According to GGA-PBEsol, Rb2SeCl3I3 [R3m] (at 4 GPa) (remark: doubtful) has an electron band mass of 0.25 mₑ. According to GGA-PBEsol, Al7N2P3As2 [Imm2] has an electron band mass of 0.19 mₑ. At the r2SCAN+rVV10 level, InAl₄Sb₅ (indium aluminum antimonide) [R3m, #160] (under 1 GPa) (remark: doubtful) shows an electron band mass of 0.31 mₑ. At the r2SCAN meta-GGA level, Sr2AlTaO6 [P4/mmm] (+0.5% biaxial strain in the (001) plane) (remark: doubtful) shows an electron band mass of 0.44 mₑ. According to GFN1-xTB (tight binding), MoS₆Se₂W₃ [Imm2, #44] (-1% (010) biaxial strain) (remark: doubtful) has an electron band mass of 0.95 mₑ. At the GGA-PBEsol level, KScTi₂O₆ (potassium scandium titanium oxide) [Pmm2, #25] (remark: doubtful) shows an electron band mass of 1.37 mₑ. According to GFN1-xTB (tight binding), alpha-silicon nitride [P31c, #159] (uniaxially strained by -1% along [11-20]) has an electron band mass of 0.90 mₑ. As measured, Si3N4 (amorphous) has an electron mass of 0.5 m_e (film, approximate value). At the GGA-PBEsol level, SrMgO₂ (strontium magnesium oxide) [Pnma, #62] (remark: doubtful: this method may have relaxed the cell to another structure than the given one) shows an electron band mass of 0.35 mₑ. According to GFN1-xTB (tight binding), C₇Si [P-43m, #215] has an electron band mass of 0.51 mₑ. At the WC level, YSc3InN5 [R3m] shows an electron band mass of 0.36 mₑ. At the GGA-PBEsol level, STeZn₂ [R3m, #160] (remark: doubtful: the gap is so narrow that the bands may be inverted) shows an electron band mass of 0.11 mₑ. According to rSCAN, Sn3GeO8 [P2] (+1% uniaxial strain along [010]) has an electron band mass of 0.21 mₑ. According to GLLB-SC, AlB₃N₄ [Pmm2, #25] (under 6 GPa) has an electron band mass of 0.99 mₑ. At the GGA-PBE level, S₇SeSn₂Zr₂ [P3m1, #156] (under 2 GPa) (remark: doubtful: the gap is so narrow that the bands may be inverted) shows an electron band mass of 0.60 mₑ. At the LAK level, LiNbO₆SrZr [F-43m, #216] shows an electron band mass of 0.54 mₑ. At the GGA-PBEsol level, AsGa₅P₂Sb₂ [Cm, #8] (-4.5% strain along the [001] axis, no transverse cell relaxation) (remark: doubtful: the gap is so narrow that the bands may be inverted) shows an electron band mass of 0.16 mₑ.